DFT results

Cs–Pt pair (neutral atoms, isolated), Φ = V/VC, with VC the bare-nucleus Coulomb repulsion, lowest electronic state found by scalar-relativistic r2SCAN (remark: not checked against measurements; lacks spin-orbit coupling, which matters here) -> Coulomb screening factor for atoms 2 Å apart 1.08e-06, Coulomb screening factor for atoms 2.2 Å apart -7.4e-05, Coulomb screening factor for atoms 2.4 Å apart -0.000104